[GGA-PBEsol] Ta2TiRh9 (space group P-3m1): density of states within about 0.4 eV of the Fermi level = 0.667 states/eV per atom, shear modulus (Hill average) = 163.6 GPa, Young's modulus (Hill average) = 411.3 GPa, elastic constant C11 = 527.1 GPa, elastic constant C12 = 175.0 GPa, elastic constant C13 = 146.5 GPa
[DFT-LDA] TaNb2V2 (space group Cmcm): density of states within about 0.4 eV of the Fermi level = 1.505 states/eV per atom
[r²SCAN+rVV10] Cr3Fe3Ir2N2 (space group Fmmm) (remark: doubtful: the run may have ended in a false, metastable or unconverged electronic or spin state): density of states within about 0.4 eV of the Fermi level = 0.824 states/eV per atom, spin polarisation near the Fermi level = 8.13 %, largest spin moment on one atom = 2.988 μB
[r²SCAN+SOC] Hf2SnSb3 (space group P-4m2): density of states within about 0.4 eV of the Fermi level = 0.321 states/eV per atom
[HISS] La3Bi6Sb2As (space group C2/m): density of states within about 0.4 eV of the Fermi level = 0.442 states/eV per atom, energy of mixing from LaBi2Sb and LaBi2As in the P4/mmm structure = -3.558 meV/atom
[HSE] YAg2In (space group I4/mmm): density of states within about 0.4 eV of the Fermi level = 0.292 states/eV per atom
[r²SCAN-L] Ca4YScSe6 (space group C2/m): density of states within about 0.4 eV of the Fermi level = 0.401 states/eV per atom
[r²SCAN+SOC] Sc6AsPS4 (space group C2/m): density of states within about 0.4 eV of the Fermi level = 0.439 states/eV per atom
[N12] ScSbSe (space group P4/nmm): density of states within about 0.4 eV of the Fermi level = 0.422 states/eV per atom
[HSE] HfSn4Se9Te (space group P3m1), on the lattice of HfPt4Se9Te: density of states within about 0.4 eV of the Fermi level = 0.060 states/eV per atom
[mBEEF] Ta4ZrNbW2Co4 (space group Amm2), +0.75% biaxial strain in the (001) plane: density of states within about 0.4 eV of the Fermi level = 0.907 states/eV per atom
[r²SCAN] Ta2N (space group P-31m): density of states within about 0.4 eV of the Fermi level = 0.345 states/eV per atom